Computed values

| Formula | Symmetry | System | Functional | Result |
|---|---|---|---|---|
| AgLi3Cl3Br | I4mm, #107 | +2% [110] uniaxial strain, lateral dimensions fixed | HSE06@PBE | calculated band gap 3.75 eV |
| hcp Mg | P6_3/mmc, #194 | (0001) in-plane biaxial strain of +1% | DFT (PBE) | lowest optical phonon at the zone centre (negative if imaginary) 155.7 cm⁻¹ |